Task: estimate the LAK on r2SCAN geometries result for an In atom (bonded to 5 O at 2.04 to 2.21 Å) in amorphous InGaZnO4 of low density (5.53 g/cm³) (defect-free, quenched sample 7) (remark: such values missed their lab check, which had only other elements; a learned potential made the glass).
Answer: C_Q(¹¹⁵In) 257 MHz